Calculated properties

cubic PdTl₂Cl₆(110) [Fm-3m], 13.7 Å slab / DFT-PBEsol / electron affinity 6.1 eV
orthorhombic Th₂Al₂C₃(010) [Pnnm], 5.8 Å slab / optPBE-vdW / electron affinity 3.3 eV
tetragonal ordered Cd₀.₂Zn₀.₈Te(100) [I-4], 19.4 Å slab / DFT-r2SCAN / electron affinity 3.9 eV
hexagonal diamond silicon(10-11) [P6₃/mmc], H-terminated 7.3 Å slab / DFT (LDA) / electron affinity 3.9 eV
hexagonal CsSnSb(11-20) [P6₃mc], 9.0 Å slab / DFT-r2SCAN / electron affinity 2.8 eV
InGa3AsSb3 [R3m], (11-20) surface, 8.6 Å film / DFT-r2SCAN / electron affinity 3.9 eV
ZrGe2O6 [P-31m], (10-10) surface, 12.7 Å film / r2SCAN+rVV10 / electron affinity 4.1 eV
CaInBr₃, (010) film, ~14 Å thick, outermost In replaced by Li / DFT-PBEsol / electron affinity 2.8 eV
monoclinic Ca₃Ga₂Ge₄(010) [C2/m], 4.1 Å slab / DFT (LDA) / electron affinity 3.8 eV
monoclinic CuBiO₃(001) [P2₁/c], 16.7 Å slab / DFT-PBEsol / electron affinity 5.0 eV
tetragonal Cd₂SnGeAs₄(100) [I-4], 15.1 Å slab / EV93 / electron affinity 3.6 eV
trigonal HfTi₂SiC₄(11-20) [P3m1], 8.4 Å slab / DFT-HSE06 / electron affinity 2.7 eV
tetragonal RbLiSe(100) [P4/nmm], 6.8 Å slab / DFT-PBEsol / electron affinity 2.2 eV
zirconium dioxide, (110) film, ~7 Å thick, outermost O replaced by S / DFT-PBEsol / electron affinity 4.1 eV
rhombohedral ordered SnS₀.₅Se₁.₅ [R-3m], sheet, thickness 1 layer / r2SCAN+D3(BJ) / electron affinity 5.3 eV
Na2AgAuTe2 [P-6m2], (11-20) surface, 7.0 Å film / DFT-HSE06 / electron affinity 3.3 eV
orthorhombic bismuth oxysulfide(100) [Pnnm], 5.7 Å slab / DFT-r2SCAN / electron affinity 3.9 eV
β-cristobalite-type germania(110) [I-42d], 9.0 Å slab / PBE0@PBE / electron affinity 4.9 eV
monoclinic CdSn₂O₂Br₂ [C2/m], sheet, thickness 1 layer / r2SCAN-L / electron affinity 3.2 eV
CsAlH2 [Cmcm], (100) surface, 8.9 Å film / N12-SX / electron affinity 1.9 eV
monoclinic ordered GaP₀.₆As₀.₄(100) [C2], 13.1 Å slab / DFT-r2SCAN / electron affinity 3.7 eV
orthorhombic Rb₂Ni₃S₄(110) [Fmmm], 5.0 Å slab / HISS / electron affinity 2.3 eV
monoclinic Bi₂Te₂Se(001) [P2₁/m], 11.9 Å slab / DFT-r2SCAN / electron affinity 3.9 eV
RbIn₄I₅, (100) film, ≈11-Å-thick layer, film plane {310} in the underlying cubic frame, outermost In exchanged for Au / DFT-r2SCAN / electron affinity 3.1 eV
K2NiF4-type Ca2SiO4 [I4/mmm], (100) surface, 7.1 Å film / HSEsol / electron affinity 1.1 eV
orthorhombic Cs₃AgF₄(100) [Immm], 4.0 Å slab / HISS / electron affinity 0.6 eV
AgAuAl2O4 [P-6m2], (11-20) surface, 5.8 Å film / DFT-PBEsol / electron affinity 3.9 eV
monoclinic AgCuGeSe₃(010) [Cc], 18.1 Å slab / r2SCAN+D3(BJ) / electron affinity 4.9 eV
rhombohedral CaZnAsCl [R-3m], sheet, thickness 1 layer / rVV10 / electron affinity 4.2 eV
hexagonal ordered InSe₀.₅S₀.₅ [P6₃mc], sheet, thickness 1 layer / MS-B86bl (remark: doubtful) / electron affinity 4.2 eV
TiMoGe4 [F222], (110) surface, 8.5 Å film / DFT-r2SCAN / electron affinity 4.2 eV
Sn2O3, Bi substituting for Sn (6-fold site) in a sheet, 1 in 12 / WC (remark: doubtful) / electron affinity 5.3 eV